Relaxed structures from a DFT study of an adlayer of Al(CH3) on Rh(100)

They can include metastable forms and reference structures, such as a clean host or a free molecule. Learned potentials proposed many of the starting structures, and made any amorphous part.

A slab (Al8C8H24Rh80), relaxed in rev-vdW-DF2 with the first 48 atoms held:
120
Lattice="10.7803 0 0 0 10.7803 0 0 0 27.5" pbc="T T F"
Rh 0 0 6
Rh 2.695 0 6
Rh 5.39 0 6
Rh 8.085 0 6
Rh 0 2.695 6
Rh 2.695 2.695 6
Rh 5.39 2.695 6
Rh 8.085 2.695 6
Rh 0 5.39 6
Rh 2.695 5.39 6
Rh 5.39 5.39 6
Rh 8.085 5.39 6
Rh 0 8.085 6
Rh 2.695 8.085 6
Rh 5.39 8.085 6
Rh 8.085 8.085 6
Rh 1.347 1.347 7.906
Rh 4.043 1.347 7.906
Rh 6.738 1.347 7.906
Rh 9.433 1.347 7.906
Rh 1.347 4.043 7.906
Rh 4.043 4.043 7.906
Rh 6.738 4.043 7.906
Rh 9.433 4.043 7.906
Rh 1.347 6.738 7.906
Rh 4.043 6.738 7.906
Rh 6.738 6.738 7.906
Rh 9.433 6.738 7.906
Rh 1.347 9.433 7.906
Rh 4.043 9.433 7.906
Rh 6.738 9.433 7.906
Rh 9.433 9.433 7.906
Rh 0 0 9.811
Rh 2.695 0 9.811
Rh 5.39 0 9.811
Rh 8.085 0 9.811
Rh 0 2.695 9.811
Rh 2.695 2.695 9.811
Rh 5.39 2.695 9.811
Rh 8.085 2.695 9.811
Rh 0 5.39 9.811
Rh 2.695 5.39 9.811
Rh 5.39 5.39 9.811
Rh 8.085 5.39 9.811
Rh 0 8.085 9.811
Rh 2.695 8.085 9.811
Rh 5.39 8.085 9.811
Rh 8.085 8.085 9.811
Rh 9.432 1.345 11.709
Rh 4.044 1.35 11.709
Rh 1.345 4.042 11.709
Rh 6.74 4.044 11.709
Rh 4.042 6.735 11.709
Rh 9.434 6.74 11.709
Rh 1.35 9.434 11.709
Rh 6.735 9.432 11.709
Rh 1.348 1.347 11.77
Rh 6.738 1.347 11.77
Rh 4.043 4.043 11.77
Rh 9.433 4.043 11.77
Rh 1.348 6.738 11.77
Rh 6.738 6.738 11.77
Rh 4.043 9.433 11.77
Rh 9.433 9.433 11.77
Rh 2.699 0.003 13.601
Rh 5.389 0.002 13.601
Rh 2.693 2.697 13.601
Rh 5.394 2.698 13.601
Rh 8.087 2.694 13.601
Rh 10.777 2.692 13.601
Rh 2.692 5.387 13.601
Rh 5.392 5.389 13.601
Rh 8.089 5.394 13.601
Rh 10.779 5.392 13.601
Rh 0.004 8.089 13.601
Rh 2.697 8.084 13.601
Rh 5.387 8.082 13.601
Rh 8.084 8.087 13.601
Rh 0.002 10.779 13.601
Rh 8.082 10.777 13.601
Al 9.427 1.331 15.304
Al 4.049 1.364 15.304
Al 1.331 4.037 15.304
Al 6.754 4.049 15.304
Al 4.037 6.722 15.304
Al 9.439 6.754 15.304
Al 1.364 9.439 15.304
Al 6.722 9.427 15.304
C 9.384 1.221 17.274
C 4.093 1.475 17.274
C 1.22 3.994 17.274
C 6.864 4.093 17.274
C 3.994 6.61 17.274
C 9.483 6.866 17.274
C 6.61 9.385 17.274
C 1.475 9.483 17.274
H 9.485 0.17 17.588
H 3.99 2.526 17.588
H 7.915 3.989 17.588
H 0.169 4.095 17.588
H 4.094 5.559 17.588
H 9.379 7.916 17.588
H 2.525 9.38 17.588
H 5.56 9.487 17.588
H 3.278 0.898 17.734
H 5.048 1.093 17.665
H 8.43 1.606 17.666
H 10.201 1.797 17.733
H 1.606 3.041 17.666
H 6.286 3.278 17.733
H 1.795 4.812 17.733
H 6.482 5.048 17.664
H 8.668 6.288 17.734
H 10.438 6.484 17.665
H 3.041 6.996 17.666
H 4.812 7.185 17.732
H 6.995 8.43 17.665
H 0.898 8.668 17.734
H 7.187 10.201 17.733
H 1.091 10.438 17.665

A slab (Al8C8H24Rh80), relaxed in rev-vdW-DF2 with the first 48 atoms held:
120
Lattice="10.7803 0 0 0 10.7803 0 0 0 27.5" pbc="T T F"
Rh 0 0 6
Rh 2.695 0 6
Rh 5.39 0 6
Rh 8.085 0 6
Rh 0 2.695 6
Rh 2.695 2.695 6
Rh 5.39 2.695 6
Rh 8.085 2.695 6
Rh 0 5.39 6
Rh 2.695 5.39 6
Rh 5.39 5.39 6
Rh 8.085 5.39 6
Rh 0 8.085 6
Rh 2.695 8.085 6
Rh 5.39 8.085 6
Rh 8.085 8.085 6
Rh 1.347 1.347 7.906
Rh 4.043 1.347 7.906
Rh 6.738 1.347 7.906
Rh 9.433 1.347 7.906
Rh 1.347 4.043 7.906
Rh 4.043 4.043 7.906
Rh 6.738 4.043 7.906
Rh 9.433 4.043 7.906
Rh 1.347 6.738 7.906
Rh 4.043 6.738 7.906
Rh 6.738 6.738 7.906
Rh 9.433 6.738 7.906
Rh 1.347 9.433 7.906
Rh 4.043 9.433 7.906
Rh 6.738 9.433 7.906
Rh 9.433 9.433 7.906
Rh 0 0 9.811
Rh 2.695 0 9.811
Rh 5.39 0 9.811
Rh 8.085 0 9.811
Rh 0 2.695 9.811
Rh 2.695 2.695 9.811
Rh 5.39 2.695 9.811
Rh 8.085 2.695 9.811
Rh 0 5.39 9.811
Rh 2.695 5.39 9.811
Rh 5.39 5.39 9.811
Rh 8.085 5.39 9.811
Rh 0 8.085 9.811
Rh 2.695 8.085 9.811
Rh 5.39 8.085 9.811
Rh 8.085 8.085 9.811
Rh 6.739 1.329 11.717
Rh 1.347 1.356 11.694
Rh 4.028 1.357 11.739
Rh 9.446 1.358 11.739
Rh 4.054 4.035 11.709
Rh 9.421 4.036 11.708
Rh 1.349 6.726 11.693
Rh 6.738 6.763 11.736
Rh 4.057 9.431 11.733
Rh 9.418 9.43 11.733
Rh 1.348 4.04 11.759
Rh 6.738 4.049 11.757
Rh 4.05 6.741 11.765
Rh 9.425 6.741 11.765
Rh 1.348 9.428 11.757
Rh 6.738 9.426 11.798
Rh 0.012 0.011 13.578
Rh 2.681 0.012 13.582
Rh 5.363 0.028 13.602
Rh 8.113 0.028 13.602
Rh 2.701 2.693 13.593
Rh 5.394 2.692 13.56
Rh 8.082 2.694 13.564
Rh 10.773 2.695 13.59
Rh 2.699 5.384 13.584
Rh 5.388 5.379 13.593
Rh 8.087 5.381 13.594
Rh 10.778 5.386 13.581
Rh 0.021 8.064 13.581
Rh 2.675 8.064 13.582
Rh 5.373 8.094 13.726
Rh 8.102 8.093 13.728
Al 1.338 1.368 15.296
Al 4.041 4.045 15.29
Al 9.444 4.057 15.291
Al 6.734 6.594 15.341
Al 1.349 6.673 15.298
Al 3.811 9.417 15.325
Al 9.668 9.414 15.325
Al 6.739 9.639 15.331
C 4.259 3.888 17.243
C 1.369 6.377 17.249
C 6.747 10.27 17.211
H 7.624 0.14 17.349
C 1.27 1.51 17.262
C 9.279 3.986 17.253
C 6.711 6.532 17.316
C 9.95 9.334 17.28
C 3.542 9.366 17.282
H 5.856 0.114 17.37
H 1.376 5.29 17.43
H 8.366 3.428 17.521
H 5.272 3.506 17.451
H 0.244 9.203 17.483
H 2.479 9.178 17.496
H 0.286 1.197 17.639
H 1.429 2.558 17.557
H 3.535 3.182 17.674
H 10.137 3.481 17.717
H 4.144 4.858 17.749
H 9.202 4.998 17.677
H 6.736 5.491 17.67
H 0.481 6.797 17.744
H 2.264 6.806 17.721
H 5.798 7.003 17.712
H 7.578 7.058 17.743
H 9.413 8.479 17.719
H 4.131 8.56 17.747
H 2.037 0.895 17.754
H 9.616 10.243 17.796
H 3.825 10.312 17.765
H 6.768 9.482 17.978

A slab (Al8C8H24Rh80), relaxed in rev-vdW-DF2 with the first 48 atoms held:
120
Lattice="10.7803 0 0 0 10.7803 0 0 0 27.5" pbc="T T F"
Rh 0 0 6
Rh 2.695 0 6
Rh 5.39 0 6
Rh 8.085 0 6
Rh 0 2.695 6
Rh 2.695 2.695 6
Rh 5.39 2.695 6
Rh 8.085 2.695 6
Rh 0 5.39 6
Rh 2.695 5.39 6
Rh 5.39 5.39 6
Rh 8.085 5.39 6
Rh 0 8.085 6
Rh 2.695 8.085 6
Rh 5.39 8.085 6
Rh 8.085 8.085 6
Rh 1.347 1.347 7.906
Rh 4.043 1.347 7.906
Rh 6.738 1.347 7.906
Rh 9.433 1.347 7.906
Rh 1.347 4.043 7.906
Rh 4.043 4.043 7.906
Rh 6.738 4.043 7.906
Rh 9.433 4.043 7.906
Rh 1.347 6.738 7.906
Rh 4.043 6.738 7.906
Rh 6.738 6.738 7.906
Rh 9.433 6.738 7.906
Rh 1.347 9.433 7.906
Rh 4.043 9.433 7.906
Rh 6.738 9.433 7.906
Rh 9.433 9.433 7.906
Rh 0 0 9.811
Rh 2.695 0 9.811
Rh 5.39 0 9.811
Rh 8.085 0 9.811
Rh 0 2.695 9.811
Rh 2.695 2.695 9.811
Rh 5.39 2.695 9.811
Rh 8.085 2.695 9.811
Rh 0 5.39 9.811
Rh 2.695 5.39 9.811
Rh 5.39 5.39 9.811
Rh 8.085 5.39 9.811
Rh 0 8.085 9.811
Rh 2.695 8.085 9.811
Rh 5.39 8.085 9.811
Rh 8.085 8.085 9.811
Rh 1.338 1.338 11.746
Rh 4.02 1.325 11.72
Rh 6.761 1.37 11.72
Rh 9.442 1.357 11.746
Rh 1.325 4.02 11.72
Rh 9.423 4.033 11.746
Rh 4.066 4.065 11.72
Rh 6.747 4.052 11.746
Rh 4.052 6.747 11.746
Rh 6.728 6.728 11.746
Rh 9.41 6.715 11.72
Rh 1.371 6.76 11.72
Rh 1.357 9.442 11.746
Rh 4.033 9.424 11.746
Rh 6.715 9.41 11.72
Rh 9.456 9.455 11.72
Rh 5.41 0.019 13.523
Rh 2.715 2.714 13.523
Rh 5.371 2.676 13.523
Rh 0.019 5.409 13.523
Rh 2.676 5.371 13.523
Rh 8.105 8.104 13.523
Rh 10.761 8.066 13.523
Rh 8.066 10.761 13.523
Rh 2.706 0.011 13.687
Rh 0.011 2.706 13.687
Rh 8.075 2.684 13.687
Rh 5.38 5.38 13.687
Rh 8.096 5.401 13.687
Rh 2.684 8.075 13.687
Rh 5.401 8.096 13.687
Rh 10.77 10.77 13.687
Al 9.268 1.184 15.337
Al 1.511 1.512 15.337
Al 6.574 3.879 15.337
Al 9.597 4.207 15.337
Al 3.878 6.574 15.337
Al 6.902 6.902 15.337
Al 1.183 9.269 15.337
Al 4.207 9.597 15.337
C 8.958 0.893 17.266
C 1.801 1.821 17.266
C 6.265 3.589 17.266
C 9.887 4.516 17.266
C 3.568 6.283 17.266
C 7.192 7.211 17.266
C 0.875 8.98 17.266
C 4.496 9.906 17.266
H 4.804 0.177 17.394
H 7.905 0.591 17.393
H 2.108 2.872 17.394
H 5.214 3.282 17.395
H 10.19 5.57 17.394
H 2.515 5.983 17.394
H 7.495 8.264 17.394
H 10.604 8.67 17.393
H 9.591 0.077 17.646
H 2.612 1.184 17.647
H 6.903 2.779 17.648
H 10.702 3.883 17.646
H 4.2 5.468 17.645
H 8.007 6.577 17.645
H 1.513 8.17 17.648
H 5.308 9.268 17.648
H 0.905 1.646 17.88
H 9.137 1.787 17.881
H 8.993 4.338 17.881
H 6.439 4.486 17.879
H 6.298 7.032 17.88
H 3.749 7.177 17.88
H 3.6 9.731 17.879
H 1.046 9.877 17.878

A slab (Al10C10H30Rh80), relaxed in rev-vdW-DF2 with the first 48 atoms held:
130
Lattice="10.7803 0 0 0 10.7803 0 0 0 27.5" pbc="T T F"
Rh 0 0 6
Rh 2.695 0 6
Rh 5.39 0 6
Rh 8.085 0 6
Rh 0 2.695 6
Rh 2.695 2.695 6
Rh 5.39 2.695 6
Rh 8.085 2.695 6
Rh 0 5.39 6
Rh 2.695 5.39 6
Rh 5.39 5.39 6
Rh 8.085 5.39 6
Rh 0 8.085 6
Rh 2.695 8.085 6
Rh 5.39 8.085 6
Rh 8.085 8.085 6
Rh 1.347 1.347 7.906
Rh 4.043 1.347 7.906
Rh 6.738 1.347 7.906
Rh 9.433 1.347 7.906
Rh 1.347 4.043 7.906
Rh 4.043 4.043 7.906
Rh 6.738 4.043 7.906
Rh 9.433 4.043 7.906
Rh 1.347 6.738 7.906
Rh 4.043 6.738 7.906
Rh 6.738 6.738 7.906
Rh 9.433 6.738 7.906
Rh 1.347 9.433 7.906
Rh 4.043 9.433 7.906
Rh 6.738 9.433 7.906
Rh 9.433 9.433 7.906
Rh 0 0 9.811
Rh 2.695 0 9.811
Rh 5.39 0 9.811
Rh 8.085 0 9.811
Rh 0 2.695 9.811
Rh 2.695 2.695 9.811
Rh 5.39 2.695 9.811
Rh 8.085 2.695 9.811
Rh 0 5.39 9.811
Rh 2.695 5.39 9.811
Rh 5.39 5.39 9.811
Rh 8.085 5.39 9.811
Rh 0 8.085 9.811
Rh 2.695 8.085 9.811
Rh 5.39 8.085 9.811
Rh 8.085 8.085 9.811
Rh 4.049 1.342 11.742
Rh 6.741 1.322 11.717
Rh 9.429 1.342 11.739
Rh 1.345 1.351 11.667
Rh 1.351 4.048 11.739
Rh 6.732 4.047 11.741
Rh 9.435 4.039 11.667
Rh 4.038 4.067 11.716
Rh 1.37 6.734 11.72
Rh 9.43 6.741 11.742
Rh 1.352 9.429 11.742
Rh 9.411 9.436 11.72
Rh 4.039 6.737 11.801
Rh 6.718 6.758 11.763
Rh 4.062 9.413 11.763
Rh 6.742 9.434 11.801
Rh 2.669 0.03 13.549
Rh 0 2.695 13.54
Rh 2.683 2.68 13.543
Rh 5.389 2.696 13.547
Rh 8.097 2.709 13.545
Rh 8.112 5.36 13.548
Rh 0.02 0.017 13.552
Rh 10.76 5.373 13.552
Rh 0.001 8.085 13.55
Rh 5.388 0.034 13.696
Rh 8.115 0.025 13.697
Rh 2.666 5.365 13.702
Rh 5.393 5.356 13.688
Rh 2.659 8.093 13.693
Rh 8.124 8.076 13.693
Rh 5.393 8.086 13.804
Al 1.323 1.398 15.271
Al 6.759 1.589 15.315
Al 4.015 3.801 15.315
Al 9.456 3.994 15.272
Al 1.097 6.706 15.319
Al 9.685 9.462 15.319
Al 6.948 6.513 15.351
Al 4.012 6.716 15.382
Al 6.775 9.454 15.385
Al 3.827 9.651 15.353
C 1.222 1.65 17.222
C 9.551 3.745 17.223
C 6.802 1.89 17.265
C 3.944 3.498 17.265
C 7.19 6.138 17.277
C 0.752 6.598 17.261
C 10.04 9.56 17.259
C 3.515 9.983 17.277
H 1.211 2.728 17.421
H 9.565 2.667 17.421
H 10.452 6.47 17.425
C 4.03 6.809 17.368
C 6.896 9.417 17.37
H 0.345 9.64 17.417
H 3.867 0.215 17.528
H 3.908 2.418 17.459
H 6.732 2.968 17.464
H 6.909 5.09 17.459
H 8.251 6.258 17.545
H 2.433 9.941 17.468
H 0.297 1.221 17.626
H 10.473 4.176 17.631
H 7.748 1.536 17.698
H 3.043 3.953 17.701
H 1.273 5.736 17.705
H 4.83 7.487 17.681
H 7.525 8.585 17.7
H 9.565 10.448 17.7
H 2.064 1.214 17.766
H 5.974 1.388 17.784
H 4.823 3.904 17.783
H 8.703 4.176 17.762
H 4.217 5.838 17.836
H 3.089 7.202 17.764
H 1.068 7.502 17.797
H 9.68 8.677 17.802
H 5.911 9.306 17.837
H 7.34 10.335 17.763
H 6.597 6.762 17.949
H 3.993 9.279 17.961

A slab (Al10C10H30Rh80), relaxed in rev-vdW-DF2 with the first 48 atoms held:
130
Lattice="10.7803 0 0 0 10.7803 0 0 0 27.5" pbc="T T F"
Rh 0 0 6
Rh 2.695 0 6
Rh 5.39 0 6
Rh 8.085 0 6
Rh 0 2.695 6
Rh 2.695 2.695 6
Rh 5.39 2.695 6
Rh 8.085 2.695 6
Rh 0 5.39 6
Rh 2.695 5.39 6
Rh 5.39 5.39 6
Rh 8.085 5.39 6
Rh 0 8.085 6
Rh 2.695 8.085 6
Rh 5.39 8.085 6
Rh 8.085 8.085 6
Rh 1.347 1.347 7.906
Rh 4.043 1.347 7.906
Rh 6.738 1.347 7.906
Rh 9.433 1.347 7.906
Rh 1.347 4.043 7.906
Rh 4.043 4.043 7.906
Rh 6.738 4.043 7.906
Rh 9.433 4.043 7.906
Rh 1.347 6.738 7.906
Rh 4.043 6.738 7.906
Rh 6.738 6.738 7.906
Rh 9.433 6.738 7.906
Rh 1.347 9.433 7.906
Rh 4.043 9.433 7.906
Rh 6.738 9.433 7.906
Rh 9.433 9.433 7.906
Rh 0 0 9.811
Rh 2.695 0 9.811
Rh 5.39 0 9.811
Rh 8.085 0 9.811
Rh 0 2.695 9.811
Rh 2.695 2.695 9.811
Rh 5.39 2.695 9.811
Rh 8.085 2.695 9.811
Rh 0 5.39 9.811
Rh 2.695 5.39 9.811
Rh 5.39 5.39 9.811
Rh 8.085 5.39 9.811
Rh 0 8.085 9.811
Rh 2.695 8.085 9.811
Rh 5.39 8.085 9.811
Rh 8.085 8.085 9.811
Rh 1.347 1.324 11.712
Rh 6.738 1.324 11.712
Rh 4.043 1.371 11.708
Rh 1.352 4.047 11.737
Rh 6.734 4.047 11.737
Rh 9.433 4.035 11.66
Rh 4.043 4.071 11.708
Rh 1.357 6.749 11.742
Rh 6.728 6.749 11.741
Rh 4.042 9.415 11.75
Rh 9.433 1.327 11.752
Rh 4.042 6.713 11.751
Rh 9.433 6.755 11.756
Rh 1.332 9.441 11.773
Rh 6.753 9.44 11.773
Rh 9.433 9.44 11.751
Rh 2.7 2.696 13.544
Rh 5.386 2.696 13.544
Rh 8.093 2.705 13.534
Rh 10.772 2.705 13.534
Rh 8.113 5.359 13.543
Rh 10.753 5.359 13.543
Rh 2.716 0.036 13.582
Rh 5.369 0.036 13.581
Rh 2.696 8.073 13.641
Rh 5.389 8.072 13.639
Rh 0.018 0.023 13.712
Rh 8.066 0.022 13.711
Rh 2.685 5.37 13.689
Rh 5.401 5.371 13.689
Rh 0.001 8.082 13.686
Rh 8.083 8.082 13.685
Al 1.331 1.596 15.305
Al 6.755 1.594 15.305
Al 4.045 3.859 15.315
Al 9.433 3.977 15.267
Al 1.107 6.522 15.346
Al 6.98 6.522 15.346
Al 1.578 9.464 15.338
Al 6.503 9.463 15.337
Al 4.043 6.841 15.354
Al 9.431 9.436 15.372
C 9.429 3.654 17.21
C 1.348 1.897 17.253
C 6.75 1.873 17.257
C 4.057 3.696 17.282
C 0.736 6.323 17.279
C 7.36 6.34 17.28
C 4.036 6.874 17.336
C 2.016 9.638 17.263
C 6.033 9.627 17.254
H 2.971 10.182 17.331
H 5.086 10.187 17.305
H 9.427 2.566 17.357
H 1.31 2.977 17.441
H 8.45 6.297 17.41
H 10.426 6.289 17.417
C 9.43 9.389 17.356
H 6.796 2.949 17.461
H 4.066 2.636 17.564
H 1.152 5.373 17.648
H 0.476 1.436 17.738
H 7.622 1.398 17.729
H 2.255 1.5 17.723
H 5.844 1.474 17.727
H 8.544 4.064 17.704
H 10.314 4.06 17.709
H 3.17 4.159 17.732
H 4.946 4.172 17.717
H 6.936 5.401 17.667
H 3.17 6.344 17.745
H 4.003 7.908 17.693
H 2.158 8.664 17.738
H 5.861 8.651 17.715
H 10.301 8.846 17.743
H 8.533 8.89 17.744
H 4.931 6.398 17.751
H 1.265 10.19 17.835
H 9.455 10.413 17.767
H 1.123 7.128 17.912
H 6.987 7.16 17.903
H 6.779 10.161 17.85

A slab (Al10C10H30Rh80), relaxed in rev-vdW-DF2 with the first 48 atoms held:
130
Lattice="10.7803 0 0 0 10.7803 0 0 0 27.5" pbc="T T F"
Rh 0 0 6
Rh 2.695 0 6
Rh 5.39 0 6
Rh 8.085 0 6
Rh 0 2.695 6
Rh 2.695 2.695 6
Rh 5.39 2.695 6
Rh 8.085 2.695 6
Rh 0 5.39 6
Rh 2.695 5.39 6
Rh 5.39 5.39 6
Rh 8.085 5.39 6
Rh 0 8.085 6
Rh 2.695 8.085 6
Rh 5.39 8.085 6
Rh 8.085 8.085 6
Rh 1.347 1.347 7.906
Rh 4.043 1.347 7.906
Rh 6.738 1.347 7.906
Rh 9.433 1.347 7.906
Rh 1.347 4.043 7.906
Rh 4.043 4.043 7.906
Rh 6.738 4.043 7.906
Rh 9.433 4.043 7.906
Rh 1.347 6.738 7.906
Rh 4.043 6.738 7.906
Rh 6.738 6.738 7.906
Rh 9.433 6.738 7.906
Rh 1.347 9.433 7.906
Rh 4.043 9.433 7.906
Rh 6.738 9.433 7.906
Rh 9.433 9.433 7.906
Rh 0 0 9.811
Rh 2.695 0 9.811
Rh 5.39 0 9.811
Rh 8.085 0 9.811
Rh 0 2.695 9.811
Rh 2.695 2.695 9.811
Rh 5.39 2.695 9.811
Rh 8.085 2.695 9.811
Rh 0 5.39 9.811
Rh 2.695 5.39 9.811
Rh 5.39 5.39 9.811
Rh 8.085 5.39 9.811
Rh 0 8.085 9.811
Rh 2.695 8.085 9.811
Rh 5.39 8.085 9.811
Rh 8.085 8.085 9.811
Rh 6.737 1.348 11.748
Rh 4.032 1.367 11.73
Rh 1.37 4.013 11.713
Rh 9.421 4.042 11.72
Rh 6.711 4.051 11.7
Rh 4.043 6.721 11.698
Rh 6.74 6.735 11.74
Rh 9.446 6.748 11.722
Rh 1.341 6.755 11.711
Rh 4.038 9.446 11.738
Rh 6.773 9.424 11.708
Rh 1.324 9.458 11.747
Rh 1.333 1.329 11.759
Rh 9.444 1.325 11.751
Rh 4.055 4.051 11.76
Rh 9.436 9.425 11.796
Rh 8.064 2.719 13.543
Rh 0.021 5.364 13.502
Rh 8.095 5.377 13.548
Rh 2.711 8.081 13.538
Rh 5.39 8.096 13.533
Rh 5.402 10.768 13.539
Rh 2.684 2.699 13.63
Rh 10.754 2.716 13.596
Rh 2.675 5.427 13.564
Rh 2.72 0.013 13.677
Rh 5.398 2.711 13.681
Rh 5.381 5.418 13.671
Rh 0.029 8.037 13.671
Rh 8.076 8.04 13.696
Rh 8.056 10.769 13.679
Rh 0.002 0.008 13.829
Al 4.287 1.184 15.345
Al 9.185 1.524 15.34
Al 3.84 4.081 15.316
Al 6.864 4.109 15.312
Al 9.492 6.465 15.301
Al 4.08 6.96 15.299
Al 1.575 9.293 15.349
Al 6.54 9.407 15.309
Al 1.334 1.527 15.366
Al 9.437 9.354 15.377
H 10.136 4.702 16.997
C 10.043 5.796 17.08
C 3.226 4.246 17.192
H 2.374 4.943 17.191
C 4.674 1.258 17.288
C 1.137 1.689 17.335
C 8.735 1.724 17.257
H 7.648 1.86 17.343
C 6.89 4.442 17.261
H 0.262 6.2 17.312
C 4.168 7.12 17.262
C 9.539 8.944 17.329
C 1.887 9.296 17.301
C 6.455 9.379 17.283
H 5.748 1.062 17.408
H 6.669 5.509 17.419
H 2.851 3.286 17.548
H 4.294 8.165 17.546
H 2.905 9.658 17.499
H 0.828 2.712 17.595
H 10.44 8.367 17.553
H 5.457 9.655 17.634
H 0.364 1.004 17.701
H 4.472 2.244 17.718
H 9.224 2.604 17.696
H 7.875 4.239 17.693
H 5.022 6.555 17.657
H 3.26 6.748 17.747
H 1.805 8.284 17.721
H 8.683 8.346 17.658
H 6.676 8.369 17.657
H 7.171 10.081 17.73
H 6.148 3.848 17.813
H 1.188 9.942 17.839
H 4.128 0.513 17.882
H 9.011 0.856 17.866
H 2.065 1.455 17.873
H 3.98 4.608 17.9
H 9.366 6.039 17.91
H 9.569 9.848 17.954

A slab (Al10C10H30Rh80), relaxed in rev-vdW-DF2 with the first 48 atoms held:
130
Lattice="10.7803 0 0 0 10.7803 0 0 0 27.5" pbc="T T F"
Rh 0 0 6
Rh 2.695 0 6
Rh 5.39 0 6
Rh 8.085 0 6
Rh 0 2.695 6
Rh 2.695 2.695 6
Rh 5.39 2.695 6
Rh 8.085 2.695 6
Rh 0 5.39 6
Rh 2.695 5.39 6
Rh 5.39 5.39 6
Rh 8.085 5.39 6
Rh 0 8.085 6
Rh 2.695 8.085 6
Rh 5.39 8.085 6
Rh 8.085 8.085 6
Rh 1.347 1.347 7.906
Rh 4.043 1.347 7.906
Rh 6.738 1.347 7.906
Rh 9.433 1.347 7.906
Rh 1.347 4.043 7.906
Rh 4.043 4.043 7.906
Rh 6.738 4.043 7.906
Rh 9.433 4.043 7.906
Rh 1.347 6.738 7.906
Rh 4.043 6.738 7.906
Rh 6.738 6.738 7.906
Rh 9.433 6.738 7.906
Rh 1.347 9.433 7.906
Rh 4.043 9.433 7.906
Rh 6.738 9.433 7.906
Rh 9.433 9.433 7.906
Rh 0 0 9.811
Rh 2.695 0 9.811
Rh 5.39 0 9.811
Rh 8.085 0 9.811
Rh 0 2.695 9.811
Rh 2.695 2.695 9.811
Rh 5.39 2.695 9.811
Rh 8.085 2.695 9.811
Rh 0 5.39 9.811
Rh 2.695 5.39 9.811
Rh 5.39 5.39 9.811
Rh 8.085 5.39 9.811
Rh 0 8.085 9.811
Rh 2.695 8.085 9.811
Rh 5.39 8.085 9.811
Rh 8.085 8.085 9.811
Rh 1.348 1.323 11.697
Rh 6.737 1.346 11.707
Rh 9.453 1.329 11.718
Rh 4.021 1.369 11.673
Rh 9.409 4.038 11.69
Rh 1.354 4.056 11.733
Rh 4.062 4.071 11.738
Rh 1.36 6.754 11.732
Rh 4.043 9.406 11.74
Rh 6.75 9.431 11.749
Rh 9.434 9.441 11.74
Rh 6.735 4.05 11.766
Rh 4.057 6.715 11.758
Rh 6.726 6.731 11.77
Rh 9.421 6.749 11.765
Rh 1.335 9.435 11.764
Rh 5.364 0.031 13.494
Rh -0.001 2.701 13.523
Rh 2.687 2.685 13.534
Rh 10.768 5.375 13.536
Rh 2.72 0.037 13.564
Rh 8.068 0.021 13.607
Rh 5.362 2.657 13.554
Rh 8.112 2.665 13.557
Rh 2.703 8.074 13.634
Rh 0.016 0.026 13.686
Rh 8.115 5.346 13.665
Rh 2.673 5.393 13.682
Rh 0.004 8.09 13.68
Rh 5.402 8.102 13.676
Rh 8.093 8.113 13.667
Rh 5.395 5.354 13.85
Al 1.311 1.577 15.298
Al 6.733 3.732 15.322
Al 3.828 3.881 15.343
Al 9.629 4.005 15.295
Al 1.103 6.555 15.348
Al 1.59 9.471 15.322
Al 9.433 9.48 15.345
Al 6.507 9.676 15.32
Al 6.977 6.718 15.379
Al 4.045 6.878 15.386
C 6.702 2.903 17.121
H 5.118 10.714 17.143
H 7.557 2.215 17.165
H 5.792 2.295 17.193
C 2.161 9.63 17.211
C 6.088 10.193 17.18
H 3.013 10.325 17.227
C 1.213 1.76 17.258
C 3.688 3.77 17.313
C 9.627 3.901 17.268
C 0.739 6.547 17.294
C 7.375 6.701 17.322
C 9.381 9.608 17.324
H 10.433 6.443 17.428
C 4.161 6.956 17.365
H 1.135 2.817 17.524
H 8.463 6.794 17.45
H 6.835 0.118 17.565
H 0.322 1.243 17.641
H 3.688 2.723 17.643
H 9.457 2.865 17.587
H 2.525 8.672 17.586
H 9.399 10.67 17.618
H 2.755 4.235 17.659
H 10.585 4.226 17.68
H 8.844 4.529 17.708
H 4.925 6.262 17.731
H 4.45 7.967 17.68
H 8.475 9.16 17.748
H 2.092 1.351 17.765
H 4.522 4.276 17.811
H 1.223 5.705 17.809
H 7.056 5.761 17.794
H 1.046 7.469 17.796
H 10.244 9.109 17.785
H 3.219 6.694 17.862
H 6.899 7.522 17.872
H 6.001 9.36 17.889
H 1.394 10.006 17.897
H 6.746 3.573 17.99
